| formula | case | method | remark | result |
|---|---|---|---|---|
| gas-phase protolysis Mo((CH3)3CN)2Cl2 + N2H4 → Mo((CH3)3CN)2(NH2NH)Cl + HCl | - | transition-state theory with Eckart tunneling on ωB97M-V//ωB97X-D3(BJ) | this method missed its lab check on rates | log10 of the high-pressure-limit rate constant (cm³ molecule⁻¹ s⁻¹) at 100 °C -17.7; log10 of the high-pressure-limit rate constant (cm³ molecule⁻¹ s⁻¹) at 200 °C -17.0; log10 of the high-pressure-limit rate constant (cm³ molecule⁻¹ s⁻¹) at 300 °C -16.6; log10 of the high-pressure-limit rate constant (cm³ molecule⁻¹ s⁻¹) at 400 °C -16.3 |
| a-InZnO (In:Zn = 1:2) | O atom (bonded to 1 In and 3 Zn; 2.51 Å from the defect) at an O vacancy holding two H (charge +2; as one H on metal and a hydroxyl; the missing O was bonded to 1 In and 3 Zn; nearest metals Zn at 1.7 Å, In at 1.9 Å, Zn at 2.2 Å, Zn at 2.7 Å and In at 3.3 Å) | LAK on r2SCAN geometries | such values missed their lab check; a learned potential made the glass | ¹⁷O quadrupolar coupling constant C_Q -1.81 MHz |